r2SCAN meta-GGA gives an O atom (bonded to 1 In, 1 Ga and 1 Zn at 1.83 to 2.08 Å) in amorphous InGaZnO4 of low density (5.24 g/cm³) (defect-free, quenched sample 1) (remark: such values missed their lab check; a learned potential made the glass) a quadrupole coupling C_Q of ¹⁷O of 5.07 MHz and a field-gradient asymmetry η of 0.53.